Calculated properties

Crystal, Case, Method, Remark, Result
amorphous InGaZnO₄ generated with a cooling rate of 3 K/ps, "Ga atom (bonded to 5 O at 1.80 to 2.15 Å), undefected host, quenched structure no. 2", r²SCAN, such values missed their lab check; a learned potential made the glass, gallium-71 quadrupolar coupling C_Q 13.5 MHz; EFG asymmetry parameter η 0.43
CNC(CH₂)NC(ads) on Ni(111), -, rev-vdW-DF2, this method missed its lab check, "ΔEf (vs. CH₄(g), NH₃(g), H₂(g)) 6.10 eV"
electron-impact ion-pair formation from gas-phase CF₃CH=CHCF₃ giving CF₃CHCCF₃⁺ and H⁻, "parent molecule: (E)-1,1,1,4,4,4-hexafluoro-2-butene", PBE0-D3(BJ)//ωB97X-D3(BJ), not checked against measurements, 0 K thermochemical threshold energy 13.94 eV
nitrogen substituting for oxygen in amorphous indium gallium zinc oxide (In:Ga:Zn = 3:2:1), "O site, original bond lengths Ga–O 1.89 Å, Zn–O 1.94 Å, In–O 2.18 and 2.49 Å", r²SCAN, "a learned potential made the glass; not checked against measurements, and a related check on crystals missed; a single hole may be bound too weakly; one site in one model", correlation energy U including structural relaxation 0.17 eV